Calculated properties

compound	theory	remark	result	expt.
I-42d CuGaTe2(103) on I-42d AgInSe2(103), fit 2	r2SCAN+rVV10 with HSE06 band edges	not checked against measurements	valence band discontinuity ΔEv (positive if higher in CuGaTe2) 0.69 eV; conduction band discontinuity ΔEc (positive if higher in CuGaTe2) 1.01 eV	-
GaS on WSSe	HSE06 with r2SCAN's spin-orbit shift	-	theoretical band gap Eg of WSSe 1.904 eV; theoretical band gap Eg of GaS 3.297 eV	-
LaGaO3/AgTaO3 interface on AgTaO3(001)	a dielectric-dependent hybrid with spin–orbit coupling	this method failed a lab check: barrier for electrons	conduction band discontinuity ΔEc (positive if higher in AgTaO3) -1.735 eV	-
amorphous Ga2O3 on 4H-SiC	r2SCAN with hybrid band edges	a learned potential made the glass	valence-edge offset (barrier for holes) 2.555 eV	the interface of SiC with Ga2O3 (amorphous): valence band offset 2.8 eV (SiC's edge is the higher, amorphous Ga2O3 with 6H-SiC, by PVD, XPS Kraut method)
Y solute in Cu	DFT-r2SCAN	-	d(SFE)/dc -4.246 mJ/m² per at.%; stacking-fault formation energy per unit area in the pure metal 51.074 mJ/m²; misfit volume ΔV 16.639 Å3	-
Cr/InAlP2(001) interface	r2SCAN with HSE06 band edges	this method failed a lab check: a barrier's change between two contacts on one III–V crystal; this method failed a lab check: a barrier's change between two nitrides or other such compounds on Si or Ge	Schottky barrier height for electrons 0.96 eV; Schottky barrier height for holes 1.27 eV	-
BeTe(110)/GaP(110)	r2SCAN+rVV10	this method missed its lab check	conduction band discontinuity ΔEc (positive if higher in BeTe) 0.66 eV	-
a-Al2O3–crystalline Zr3WC4 interface, with 7 O/nm² at the interface	r2SCAN with HSE06 band edges	a learned potential made the glass; doubtful	Schottky barrier height for holes 3.938 eV	-
LaSc0.75Al0.25O3/CaSnO3 interface on SrTiO3(001)	a dielectric-dependent hybrid with spin–orbit coupling	this method failed a lab check: barrier for electrons	conduction band discontinuity ΔEc (positive if higher in CaSnO3) -1.980 eV	-
LiBr(100) contacted by Ir3Ge7(100)	r2SCAN+rVV10 with HSE06 band edges	this method failed a lab check: a barrier's change between two metals on one substrate	Schottky barrier height for electrons 2.90 eV; Schottky barrier height for holes 3.23 eV	-
1L-BiOBr/1L-MoTe2	r2SCAN+rVV10 with HSE06 band edges	this method failed a lab check: barrier for holes	valence band discontinuity ΔEv (positive if higher in MoTe2) 2.841 eV	-
LaGa2(10-12) grown on PbSe(100)	r2SCAN+rVV10	this method failed a lab check: work of separation	work of separation per unit area 1.59 J m-2	-
AlN(11-20) grown on Ni(110)	r2SCAN+rVV10	this method missed its lab check	out-of-plane static dielectric constant of the film material (bulk value) 7.74; bulk high-frequency dielectric constant of the film material along the film normal 4.19	-
Nb3Si2(110) grown on Mo2C(010)	r2SCAN+rVV10	-	work of separation per unit area 4.93 J m-2; minimum distance across the interface d_min 1.96 Å; work function of Nb3Si2 minus that of Mo2C 0.22 eV	-
I-42d CdSnAs2(110) on I-42d AgAlTe2(110)	r2SCAN+rVV10 with HSE06 band edges	not checked against measurements	valence band discontinuity ΔEv (positive if higher in CdSnAs2) 0.31 eV; conduction band discontinuity ΔEc (positive if higher in CdSnAs2) -1.46 eV	-
Ti3Rh5 on AlGaN2(10-10)	DFT-r2SCAN	-	specific interface energy γi 0.78 J m-2	-
a-Al2O3–crystalline Os3Ta interface	r2SCAN with HSE06 band edges	a learned potential made the glass; doubtful	Schottky barrier height for holes 3.891 eV	-
CdS/ZnTe0.1875Se0.8125 interface on InP(001)	HSE06 with spin–orbit coupling	-	conduction band discontinuity ΔEc (positive if higher in ZnTe0.1875Se0.8125) 0.672 eV; valence band discontinuity ΔEv (positive if higher in CdS) -0.895 eV; theoretical band gap Eg of CdS 2.092 eV; theoretical band gap Eg of ZnTe0.1875Se0.8125 1.869 eV	-
hexagonal CdS(10-10) contacted by MnPt(110)	r2SCAN+rVV10 with HSE06 band edges	this method failed a lab check: a barrier's change between two metals on one substrate	Schottky barrier height for electrons 0.48 eV; Schottky barrier height for holes 1.71 eV	-
Mg0.125Cd0.875Te/Mg0.4375Hg0.5625Te interface on CdTe(110)	HSE06 with spin–orbit coupling	-	conduction band discontinuity ΔEc (positive if higher in Mg0.4375Hg0.5625Te) -0.399 eV; valence band discontinuity ΔEv (positive if higher in Mg0.125Cd0.875Te) -0.087 eV; theoretical band gap Eg of Mg0.125Cd0.875Te 1.447 eV; theoretical band gap Eg of Mg0.4375Hg0.5625Te 0.961 eV	-
Ca2Al2O5(110)/As2Te3(100)	r2SCAN+rVV10 with HSE06 band edges	-	valence band discontinuity ΔEv (positive if higher in Ca2Al2O5) 0.03 eV; conduction band discontinuity ΔEc (positive if higher in Ca2Al2O5) 4.65 eV	-
Fe on ZnO(10-10)	r2SCAN with HSE06 band edges	this method failed its lab check	Schottky barrier height for electrons -0.14 eV; Schottky barrier height for holes 2.64 eV	-
LaMg2(111) grown on Cd2GeAs4(001)	r2SCAN+rVV10	this method failed a lab check: work of separation	work of separation per unit area 1.74 J m-2	-
CuInSe2(110) contacted by BaNbO3(110)	r2SCAN+rVV10 with HSE06 band edges	this method failed a lab check: a barrier's change between two metals on one substrate	Schottky barrier height for electrons -0.67 eV; Schottky barrier height for holes 1.41 eV	-
MgPd/diamond(111) interface	DFT-r2SCAN	-	specific interface energy γi 3.60 J m-2	-
InBr(010)/Ba2ZnSb2(010)	r2SCAN+rVV10 with HSE06 band edges	-	valence band discontinuity ΔEv (positive if higher in InBr) -0.68 eV; conduction band discontinuity ΔEc (positive if higher in InBr) 0.01 eV	-
Sb2Se3(100)/BP(110)	r2SCAN+rVV10 with HSE06 band edges	-	valence band discontinuity ΔEv (positive if higher in Sb2Se3) 0.16 eV; conduction band discontinuity ΔEc (positive if higher in Sb2Se3) -0.45 eV	-
AlB2(0001) grown on Ga4GeO8(20-1)	r2SCAN+rVV10	this method failed a lab check: work of separation	work of separation per unit area 0.74 J m-2	-
I-42d CuAlSe2(101) on I-42d AgGaS2(101)	r2SCAN+rVV10	not checked against measurements	valence band discontinuity ΔEv (positive if higher in CuAlSe2) 0.79 eV; conduction band discontinuity ΔEc (positive if higher in CuAlSe2) 0.73 eV	-
K(110)/SrO-ended SrTiO3(001) interface	r2SCAN+rVV10	-	interface distance d_int 2.67 Å	-
CaS(100)/Cu2CdGeSe4(001)	r2SCAN+rVV10 with HSE06 band edges	-	valence band discontinuity ΔEv (positive if higher in CaS) -1.04 eV; conduction band discontinuity ΔEc (positive if higher in CaS) 1.52 eV	-
NiSc on amorphous SiO2	r2SCAN with HSE06 band edges	a learned potential made the glass; doubtful	Schottky barrier height for holes 5.882 eV	-